First-principles data

When SiOCH(CH2N(CH3)2)(CH3) adsorbed on Ni/Si-terminated NiSi(111) is calculated with optB88-vdW//rev-vdW-DF2 (remark: the same calculation in rev-vdW-DF2 missed its lab check), the formation energy (against CH4(g), NH3(g), H2O(g), SiH4(g) and H2(g)) is 1.92 eV.
We ran ωB97X-D3(BJ) on gaseous Ru(MeCp) (name: (methylcyclopentadienyl)ruthenium) and found that its Hirshfeld charge on the Ru atom is 0.23 e, its Hirshfeld charge on the methylcyclopentadienyl ligand is -0.23 e, its Hirshfeld spin population on the Ru atom is 0.87 and its Hirshfeld spin population on the methylcyclopentadienyl ligand is 0.13.
When an H atom (neighbours Ga at 1.54 Å (which has 3 O); nearest O at 2.76 and 2.80 Å) at an O vacancy holding one H (charge 0; as H on metal; the missing O was bonded to 3 In and 1 Ga; nearest metals Ga at 1.9 Å, In at 2.6 Å, In at 2.6 Å, In at 3.2 Å and Ga at 3.2 Å) in InGaZnO4 in a low-density amorphous state at 5.53 g/cm³ is calculated with DFT-r2SCAN (remark: a learned potential made the glass; this form is never the stable one in HSE06), the net s spin on the atom (in its PAW sphere) is 0.006 electrons.
When an O atom (bonded to 1 In, 1 Ga and 1 Zn at 1.84 to 2.07 Å) in a-InGaZnO (In:Ga:Zn = 1:3:2) (defect-free quenched configuration #4) is calculated with LAK on r²SCAN geometries (remark: such values missed their lab check; a learned potential made the glass), the quadrupole coupling C_Q of ¹⁷O is 4.61 MHz.